| compound | space group | case | functional | remark | result |
|---|---|---|---|---|---|
| Ta2AlC | P63/mmc | F migration by the interstitial mechanism, at the highest saddle for diffusion in three dimensions, F next to 3 Ta and 3 C, host C displaced off the lattice sites | DFT-r2SCAN | - | Bader charge on F -0.83 e; Bader atomic volume of fluorine 7.8 Å3 |
| AlTi2C | P6_3/mmc, hexagonal | F at a vacancy trap on the Al sublattice, fluorine with 3 Ti in its first coordination shell | DFT-r2SCAN | - | Bader charge on F -0.84 e; Bader atomic volume of fluorine 12.2 Å3 |
| tungsten silicide (WSi2) | I4/mmm, tetragonal | F at a vacancy trap on the Si sublattice, F coordination: 1 W + 4 Si | DFT-r2SCAN | - | Bader charge on F -0.79 e; Bader atomic volume of fluorine 9.4 Å3 |
| AlN(0001), with three F for every four top Al atoms | - | surface F atom (bonded to 2 Al; 0.3 Å below the adsorbate-free surface's top heavy atom; one of 2 alike) beside reacted CF2 (split into C (on Al and N) and 2 × F (on Al)), coverage 1.00 per nm² | r2SCAN on r2SCAN+rVV10 geometries | the slab has an unscreened polarization field; other products may be lower | ground-state q_Bader(F) -0.88 e; Bader charge of F with the core hole (hole charge included) -0.06 e; highest minus lowest initial-state F 1s core-level shift (CLS) among like atoms 0.27 eV |
| hafnium(IV) silicate (HfSiO4) | I4_1/amd, tetragonal | F_O-v_Si complex, charge -3, atom: F with 2 Hf at 2.02 to 2.21 Å and 2 O at 2.38 to 2.58 Å, part of the defect | DFT-r2SCAN | - | F Bader charge q (ground state) -0.73 e |
| fluorinated α-Al2O3(1-102) surface with terminal and bridging F densities of 8.2 and 8.2 per nm² | - | surface F atom (bonded to 2 Al; 0.1 Å below the adsorbate-free surface's top heavy atom) beside reacted HfCl4 (split into Cl3Hf (on F) and Cl (on Al)), adsorbed at a surface density of 0.82 × 10¹⁴ per cm² | r2SCAN on r2SCAN+rVV10 geometries | the surface is metastable, as it has a lower form; other products may be lower | ground-state q_Bader(F) -0.86 e; Bader charge of F with the core hole (hole charge included) -0.04 e |
| clean (110) surface of GaAs | - | F atom (bonded to Ga of the surface) of the adsorbed product of the step WF6 → WF5* + F*, adsorbed at a surface density of 0.74 × 10¹⁴ per cm² | r2SCAN on r2SCAN+rVV10 geometries | the product may have lower forms | ground-state q_Bader(F) -0.73 e |
| Ti3AlC(001)/a-HfO2/Ti3AlC(001) stack | - | added F atom (bonded to 1 Al at 1.95 Å and 2 Hf at 2.28 to 2.30 Å; 1.8 Å into the amorphous HfO2 from the electrode's outer plane) at F on O's site (1.8 Å into the amorphous HfO2 from the electrode's outer plane) in a stack | DFT-r2SCAN | one small model of the interface; the stack's own moments are left out | q_Bader(F) in the ground state -0.93 e; electron gain on the core-hole atom in bands within about 1 eV of the Fermi level 0.00 |
| cadmium(II) telluride (CdTe) | - | F_Te center, charge -1, atom: F with 2 Cd at 2.21 to 2.22 Å, part of the defect | DFT-r2SCAN | - | F Bader charge q (ground state) -0.81 e |
| SiO2 (amorphous, 4.1 surface OH per nm²) | - | F atom (in F2Ge; bonded to Ge; one of 2 alike) of the adsorbed product of the step O-H* + O-GeF3* → (O)2GeF2* + HF (earlier: GeF4 binds at O-H and loses F as HF), adsorbed at a surface density of 0.69 × 10¹⁴ per cm² | r2SCAN on r2SCAN+rVV10 geometries | one small patch, and a learned potential made the glass; the surface is metastable, as it has a lower form; the product may have lower forms | ground-state q_Bader(F) -0.67 e; Bader charge of F with the core hole (hole charge included) 0.07 e; extra electrons in the adsorbate's Bader volumes with the core hole relative to the ground state (overestimate of charge transfer) 0.27; highest minus lowest initial-state F 1s core-level shift (CLS) among like atoms 0.18 eV |